Calculated properties

| formula | symmetry | system | functional | remark | ΔE_sub [eV] |
|---|---|---|---|---|---|
| Br4F2Mg3 | I4/mmm | Se(Br) center, site fraction 1/16 | MACE-MPA-0 (machine-learned potential) | - | 1.8 |
| Mo3S8W | Pmm2 | As(S) center (site 3 of 4), site fraction 1/16 | PBE | doubtful: it includes the strain energy of another functional's geometry | 2.0 |
| PTa | I41md | vanadium-for-Ta substitution, site fraction 1/18 | LDA | doubtful: it includes the strain energy of another functional's geometry | 0.5 |
| As3In4P | R3m | C(As) center (site 1 of 3), site fraction 1/12 | PET-OMat-S (machine-learned potential) | - | 3.1 |
| Mo | - | Cr(Mo) center, site fraction 1/32 | PBE | - | 0.3 |
| AlAsPTl | R3m | Cd(Tl) center (next to 1 As and 3 P), site fraction 1/8 | LDA | doubtful: it includes the strain energy of another functional's geometry | -0.3 |
| MoS2Se2Ta | P-6m2 | Sb(S) center, -3% biaxial strain in the (0001) plane (indexed on the ordered cell), 1 in 8 | PBE | doubtful: it includes the strain energy of another functional's geometry | 2.2 |
| As3Co4SbTi4 | P-43m | Nb(Ti) center (site 1 of 2), site fraction 1/8 | optB86b-vdW | doubtful: it includes the strain energy of another functional's geometry | 1.4 |
| Sc2InN3 | P-3m1 | O substituting for N (next to 6 Sc), 1 in 12 | MACE-MPA-0 (machine-learned potential) | - | -2.8 |
| MoO6W | P4mm | Ta(W) center, site fraction 1/4 | PBE | - | -0.6 |
| NbS6W2 | - | Cl(S) center (next to 1 Nb and 2 W) in a sheet, site fraction 1/30 | r²SCAN+D3(BJ) | doubtful: it includes the strain energy of another functional's geometry | -0.3 |
| SrAlSnH | P3m1 | P substituting for Sn, 1 in 9 | r²SCAN | doubtful | -0.4 |